HSE06 predicts that Ta2Cd (space group I4/mmm) has a density of states within about 0.2 eV of the Fermi energy of 0.776 states/eV per atom, a ⟨v_F⟩ of 4.300 10⁵ m/s, a c11 of 171.9 GPa, a c12 of 196.0 GPa, a c13 of 105.7 GPa and a c33 of 186.8 GPa.
N12 gives Cu₂SnSiP₄ (space group Ama2) (remark: doubtful: it includes the strain energy of another functional's geometry) a configurational energy (I4̄ ordering taken as zero) of 12.63 meV per atom.
PBEsol gives FeCo₂Sn intermetallic (space group P4/mmm) (+1.6% equibiaxial strain in (001), other strain components zero) a calculated band gap E_g of 0.00 eV.
PBEsol gives Zr5N4 (space group R-3m) (at 15 GPa) a density of states within about 0.2 eV of the Fermi energy of 0.453 states/eV per atom.
rMS-RPBEl predicts that Cr₅Ni intermetallic (space group Cmmm) (remark: doubtful) has a magnetization M of 0.60 μB/atom.
HSE06 predicts that Fe5Ru4Si3 (space group Imm2) has a density of states within about 0.4 eV of the Fermi energy of 0.178 states/eV per atom, a spin polarization P close to the Fermi level of 14.21 % and a maximum atom-resolved spin moment of 3.375 Bohr magnetons.
r2SCAN predicts that HfSn₄Se₁₀ (hafnium tin selenide) (space group P3̄m1) has a calculated band gap E_g of 0.81 eV.
SevenNet-l3i5 (machine-learned potential) predicts that Fe₃Pt₂Ni₃ intermetallic (space group P4̄m2) has a volume per atom of 12.3 Å^3/atom.